Crystal & Symmetry & Theory & Result & experiment \\
\hline
mercurous sulphate (Hg$_{2}$SO$_{4}$) & Pmma, orthorhombic & r2SCAN+D4 & density ρ 7.11 g/cm3; signed distance to the hull of all other phases (positive above) 5 meV atom⁻¹ & - \\
PbAc$_{2}$Th$_{2}$O$_{6}$ & I4/mmm, tetragonal & GGA-PBEsol & density ρ 9.58 g/cm3; total density of states (TDOS) at E$_{F}$ 0.09 per eV per atom & - \\
Na2MoO4 & Fd-3m & r2SCAN+rVV10 & density ρ 3.73 g/cm3; signed distance to the hull of all other phases (positive above) -100 meV atom⁻¹; cohesive energy (E$_{coh}$) 5.07 eV/atom & density 3.6 g/cm³ (cubic, H1_1 type) \\
Sc$_{2}$N & R$\bar{3}$m, rhombohedral & r²SCAN & density ρ 3.59 g/cm3; signed distance to the hull of all other phases (positive above) 52 meV atom⁻¹; total density of states (TDOS) at E$_{F}$ 0.75 per eV per atom & - \\
KSrP & P4/nmm, tetragonal & r2SCAN+rVV10 & density ρ 2.47 g/cm3; signed distance to the hull of all other phases (positive above) 60 meV atom⁻¹; cohesive energy (E$_{coh}$) 3.01 eV/atom & - \\
CsMoAsO$_{6}$ & Pnma, orthorhombic & r²SCAN & density ρ 5.38 g/cm3; signed distance to the hull of all other phases (positive above) 28 meV atom⁻¹; cohesive energy (E$_{coh}$) 4.75 eV/atom & - \\
thallium bismuth sulfide (TlBiS$_{2}$) & R$\bar{3}$m, rhombohedral & r2SCAN+rVV10 & density ρ 7.41 g/cm3; signed distance to the hull of all other phases (positive above) -23 meV atom⁻¹; cohesive energy (E$_{coh}$) 3.26 eV/atom & - \\
Li$_{2}$BiI$_{2}$ & P$\bar{3}$m1, trigonal & r2SCAN+rVV10 & density ρ 4.75 g/cm3; signed distance to the hull of all other phases (positive above) 54 meV atom⁻¹; cohesive energy (E$_{coh}$) 2.78 eV/atom & - \\
RaBeCl$_{4}$ & I4$_{1}$/a, tetragonal & GGA-PBEsol & density ρ 4.01 g/cm3 & - \\
RhSeCl & C2/m, monoclinic & r2SCAN+rVV10 & density ρ 5.81 g/cm3; signed distance to the hull of all other phases (positive above) 13 meV atom⁻¹; cohesive energy (E$_{coh}$) 4.03 eV/atom & - \\
CdZnTe2 & R3m & r2SCAN+rVV10 & density ρ 5.74 g/cm3; signed distance to the hull of all other phases (positive above) 21 meV atom⁻¹; cohesive energy (E$_{coh}$) 2.51 eV/atom & - \\
KMo$_{3}$S$_{3}$ & P6$_{3}$/m, hexagonal & GGA-PBEsol & density ρ 4.82 g/cm3 & - \\
Y$_{2}$Tl$_{3}$O$_{2}$ & I4/mmm, tetragonal & r2SCAN+rVV10 & density ρ 9.20 g/cm3; signed distance to the hull of all other phases (positive above) 5 meV atom⁻¹; cohesive energy (E$_{coh}$) 5.05 eV/atom; total density of states (TDOS) at E$_{F}$ 0.27 per eV per atom & - \\
KBaPdH$_{3}$ & P6$_{3}$/mmc, hexagonal & GGA-PBE & density ρ 4.18 g/cm3; signed distance to the hull of all other phases (positive above) 53 meV atom⁻¹; cohesive energy (E$_{coh}$) 2.58 eV/atom & - \\
HfTa$_{8}$ & I4/mmm, tetragonal & r²SCAN & density ρ 16.25 g/cm3; cohesive energy (E$_{coh}$) 7.73 eV/atom; total density of states (TDOS) at E$_{F}$ 1.50 per eV per atom & - \\
Rb$_{2}$LiScCl$_{6}$ & Fm$\bar{3}$m, cubic & r²SCAN & density ρ 2.81 g/cm3; signed distance to the hull of all other phases (positive above) -13 meV atom⁻¹; cohesive energy (E$_{coh}$) 3.85 eV/atom & - \\
NiPdBe$_{2}$ & P4/mmm, tetragonal & GGA-PBEsol & density ρ 7.75 g/cm3; total density of states (TDOS) at E$_{F}$ 0.34 per eV per atom & - \\
ordered Ta$_{0.5}$Nb$_{0.5}$SeS$_{2}$ & P2$_{1}$/m, monoclinic & r2SCAN+rVV10 & density ρ 5.85 g/cm3; signed distance to the hull of all other phases (positive above) 22 meV atom⁻¹; cohesive energy (E$_{coh}$) 4.99 eV/atom; total density of states (TDOS) at E$_{F}$ 0.33 per eV per atom & - \\
LiSr$_{3}$Bi$_{4}$I$_{2}$ & I4/mmm, tetragonal & rev-vdW-DF2 & density ρ 6.83 g/cm3; total density of states (TDOS) at E$_{F}$ 0.273 per eV per atom & - \\
PdSbAs & P2$_{1}$3, cubic & r²SCAN & density ρ 8.13 g/cm3; signed distance to the hull of all other phases (positive above) 11 meV atom⁻¹; cohesive energy (E$_{coh}$) 3.51 eV/atom; total density of states (TDOS) at E$_{F}$ 0.25 per eV per atom & - \\
CsRbSn2Bi2 & P-6m2 & r2SCAN+rVV10 & density ρ 5.84 g/cm3; signed distance to the hull of all other phases (positive above) 8 meV atom⁻¹; cohesive energy (E$_{coh}$) 2.63 eV/atom; total density of states (TDOS) at E$_{F}$ 0.01 per eV per atom & - \\
AgTmGe$_{2}$S$_{4}$ & Pm, monoclinic & r2SCAN+rVV10 & density ρ 5.53 g/cm3; signed distance to the hull of all other phases (positive above) 61 meV atom⁻¹ & - \\
RbIr$_{4}$P$_{3}$ & P4/mmm, tetragonal & r²SCAN & density ρ 10.66 g/cm3; signed distance to the hull of all other phases (positive above) 76 meV atom⁻¹; cohesive energy (E$_{coh}$) 5.50 eV/atom; total density of states (TDOS) at E$_{F}$ 0.49 per eV per atom & - \\
thallium niobate (TlNbO$_{3}$) & P4mm, tetragonal & vdW-DF-cx & density ρ 8.34 g/cm3 & - \\